With SCAN, we obtain for Pt (space group Fm-3m) (remark: doubtful) a density of states within about 0.4 eV of the Fermi energy of 1.389 states/eV per atom.
Calculations on orthorhombic Hf2NbN3 (space group Cmcm) with GGA-PBEsol (remark: doubtful) yield a density of states within about 0.4 eV of the Fermi energy of 0.367 states/eV per atom.
With AM05, we obtain for the neutral gold vacancy (next to 2 Al and 6 Ga) in orthorhombic ordered AuGa1.75Al0.25 (space group Amm2) (periodic cell with 24 atoms) a density of states within about 0.4 eV of the Fermi energy of 0.333 states/eV per atom.
Calculations on orthorhombic ordered Hf0.125Zr0.125Ti0.75Si (space group Cmmm) with GGA-PBE yield a density of states within about 0.4 eV of the Fermi energy of 0.574 states/eV per atom.
With PBE+D3(BJ), we obtain for bismuth replacing selenium (next to 3 Sn) in trigonal TiSnSe4 (space group P-3m1) (25% Bi doping) a density of states within about 0.4 eV of the Fermi energy of 0.452 states/eV per atom.
Calculations on zinc replacing indium in Hf2InC MAX phase (1 in every 8 substituted) with GGA-PBEsol yield a density of states within about 0.4 eV of the Fermi energy of 0.319 states/eV per atom.
Calculations on AuNi3Sn4 (space group P2/m) with r²SCAN yield a density of states within about 0.4 eV of the Fermi energy of 0.446 states/eV per atom.
With r²SCAN, we obtain for niobium replacing molybdenum in trigonal MoSiC2 (space group P3m1) (5.56% Nb doping) a density of states within about 0.4 eV of the Fermi energy of 0.307 states/eV per atom.
Calculations on TaNbCN (space group P3m1) (under -2.4% of biaxial strain in the (0001) plane (on the ordered crystal's own axes)) with GGA-PBE yield a density of states within about 0.4 eV of the Fermi energy of 0.532 states/eV per atom.
Calculations on trigonal SnSi2Ge3 (space group P3m1) with GGA-PBEsol yield a density of states within about 0.4 eV of the Fermi energy of 0.094 states/eV per atom.
Calculations on a neutral copper interstitial in hexagonal Zr5CuSn3 (space group P63/mcm) (periodic cell with 36 atoms) with LDA yield a density of states within about 0.4 eV of the Fermi energy of 0.714 states/eV per atom.
Calculations on bismuth replacing tin (site 5 of 6) in triclinic Sn6Ge3Si5 (space group P1) (1 in every 12 substituted) with LDA (remark: doubtful) yield a density of states within about 0.4 eV of the Fermi energy of 0.153 states/eV per atom.
Calculations on the neutral zirconium vacancy in tetragonal ZrCuSi2 (space group P4/nmm) (periodic cell with 32 atoms) with GGA-PBE yield a density of states within about 0.4 eV of the Fermi energy of 0.390 states/eV per atom.
With GGA-PBEsol, we obtain for neutral carbon in an interstitial position in hcp Pd (space group P63/mmc) (periodic cell with 36 atoms) (remark: doubtful) a density of states within about 0.4 eV of the Fermi energy of 1.483 states/eV per atom.
With r²SCAN, we obtain for Fe (space group Fm-3m) (remark: doubtful) a density of states within about 0.4 eV of the Fermi energy of 1.558 states/eV per atom.
With LDA, we obtain for a neutral Zr vacancy in HfZrC2 (space group R-3m) (28-atom cell) a density of states within about 0.4 eV of the Fermi energy of 0.299 states/eV per atom.